DFT results

The neutral point defect V_O in double perovskite La2NiRuO6 (site 4e at 0.25 0.7 0.04, O-rich) was studied in r2SCAN+U, where its E_f equals 4.55 eV. Within DFT-r2SCAN, the neutral point defect V_Sn in eta-AuSn4 (Ccce, no. 68) (Sn-rich) is found to have an E_f of 0.27 eV. Within DFT-r2SCAN, a neutral Ga vacancy in GaAl7O12 (R-3) (Ga-rich) is found to have an E_f of 9.82 eV. The neutral point defect V_Si in Ir2Si (Pnma, no. 62) (Si-rich) was studied in DFT-r2SCAN, where its E_f equals 2.91 eV. A neutral Ti vacancy in C54 TiGe2 (Fddd) (Ti-rich) was studied in DFT-r2SCAN, where its E_f equals 3.22 eV. A neutral La vacancy in La6WO12 (R-3) (La-rich) was studied in DFT-r2SCAN, where its E_f equals 12.20 eV. Within DFT-r2SCAN, the neutral point defect V_Mo in La2MoO6 (I41/acd, no. 142) (Mo-rich) is found to have an E_f of 10.99 eV. Within DFT-r2SCAN, the neutral point defect V_O in SrNb2O4 (Pbcm, no. 57) (site 4d at 0.49 0.65 0.25, O-rich) is found to have an E_f of 5.93 eV.